First-principles data

4H-SiC with a nitrided SiO2 dielectric on its polar faces, O vacancy (charge 0; 2.3 Å into the amorphous SiO2 from the interface at the C face (000-1) of 4H-SiC; nearest its centre are Si at 1.4 Å, Si at 1.4 Å and O at 2.4 Å) in a stack / PBEsol on HSE06 geometries (remark: atoms' shifts narrowly missed their lab check; one small model of the interface) / defect-induced initial-state Si 2p CLS of a single atom at 3.2 Å from the centre of the defect 0.05 eV / change in O 1s binding energy on introducing the defect (initial-state model, 2-atom average at 3.3 Å from the defect centre) 0.07 eV / defect-induced initial-state Si 2p CLS of a single atom at 3.4 Å from the centre of the defect 0.01 eV / defect-induced initial-state Si 2p CLS of a single atom at 3.5 Å from the centre of the defect 0.02 eV / defect-induced initial-state O 1s CLS of a single atom at 3.5 Å from the centre of the defect 0.01 eV / defect-induced initial-state Si 2p CLS of a single atom at 3.7 Å from the centre of the defect -0.03 eV